NO_ads → N_ads + O_ads on the (0001) surface of cobalt by r2SCAN+rVV10//rev-vdW-DF2 (remark: the same calculation in rev-vdW-DF2 missed its lab check) => activation barrier from the adsorbed reactant 0.91 eV
organosilicate glass (SiCOH) with CH3/Si = 1/3 (Si30C10O55H30 model), one CO2 molecule, site of lowest insertion energy in one supercell, nearest atom of the unperturbed glass 2.47 Å from its center, tightest contact C–H 2.62 Å by r2SCAN on r2SCAN+rVV10 geometries (remark: not checked against measurements; the glass is a bond-switching model) => solution energy (from the free gas, negative if bound) -0.14 eV
gas-phase dissociation Zr(NHMe)(OMe)3 → Zr(NHMe)(OMe)2 + OCH3 by PBE0-D3(BJ)//ωB97X-D3(BJ) (remark: not checked against measurements) => bond dissociation energy at 0 K 4.63 eV
Ta(NtBu)(NEtMe)3 adsorbed on bare Cu(111), intact molecule, surface coverage 0.67 nm^-2 by rev-vdW-DF2 => shortest bond from adsorbate Ta to surface Cu 2.91 Å
amorphous Ga-Zn oxide (Ga:Zn = 1:5), Zn atom (neighbours O at 1.90, 1.93, 1.98 and 2.02 Å; nearest metal Zn at 2.73 Å; 4.25 Å from the defect) at an O vacancy (charge +1; the missing O was bonded to 1 Ga and 3 Zn; nearest metals Ga at 1.7 Å, Zn at 1.8 Å, Zn at 2.8 Å, Zn at 2.8 Å and Zn at 3.1 Å) by r2SCAN (remark: not checked against measurements; a learned potential made the glass; the isotropic part lacks core polarization; this form is never the stable one in HSE06) => isotropic ⁶⁷Zn hyperfine coupling 18.7 MHz, principal ⁶⁷Zn hyperfine value (smallest in size) 17.6 MHz, principal ⁶⁷Zn hyperfine value (middle in size) 17.8 MHz, principal ⁶⁷Zn hyperfine value (largest in size) 20.8 MHz
gas-phase reaction Al(iPr-amd)(C2H5)2 → AlH(iPr-amd)(C2H5) + C2H4, iPr-amd: N,N'-diisopropylacetamidinate by r2SCAN+rVV10//PBE0-D3(BJ) (remark: the same calculation in ωB97M-V missed its lab check on main-group barriers) => activation enthalpy at 298 K (one step) 195.9 kJ/mol
ordered In0.75Al0.25As (P-43m), H replacing As (H(As)), ordered alloy, elemental reference states for all atomic chemical potentials by HSE06 (remark: not checked against measurements) => formation energy with Fermi level in mid gap 2.53 eV, most stable charge with Fermi level in mid gap 0.00 e, formation energy with Fermi level at valence band top (charge +2) 1.55 eV, formation energy with Fermi level at valence band top (charge 0) 2.53 eV
[Co(OH)3(H2O)]⁻ anion in water, distorted tetrahedral, quartet by ωB97M-V/SMD//B3LYP-D4 with no outer waters => HOMO energy -8.802 eV, LUMO energy (may be a diffuse state) 0.734 eV, continuum solvation energy -360.3 kJ/mol, dipole moment (about the center of mass) 5.03 D